{"compound": "tetragonal BiNaOTe", "space_group": "P4/nmm", "method": "optB88-vdW", "remark": "doubtful: the gap is so narrow that the bands may be inverted", "directionally averaged hole effective mass (harmonic mean) [m_e]": 0.475}
{"compound": "wurtzite GaSb", "space_group": "P63mc", "observed": "GaSb (cubic, F-43m): Young's modulus 76 GPa (298 K); GaSb (phase not stated): shear modulus 34.2 GPa (isotropic average)", "method": "MACE-MPA-0+D3(BJ) (machine-learned potential)", "G_H [GPa]": 26.97, "E_Hill [GPa]": 69.67, "elastic tensor component C11 [GPa]": 92.03, "elastic tensor component C12 [GPa]": 41.54, "elastic tensor component C13 [GPa]": 29.34, "elastic tensor component C33 [GPa]": 117.5}